Q: What does r2SCAN on r2SCAN+rVV10 geometries give for a surface Ru atom (bonded to 9 Ru, and to 2 C of the adsorbate; 0.1 Å above the adsorbate-free surface's top heavy atom) beside intact adsorbed Pt(MeCp)Me3 on pristine ruthenium (0001) substrate (coverage 0.99 per nm²) (remark: partly dissociated, with a bond stretched by over 18%; at best metastable, as a reacted form is lower)?
A: The Bader charge on Ru in the ground state is 0.12 e and the final-state partial charge on Ru from Bader analysis, including the charge of the core hole is -0.17 e.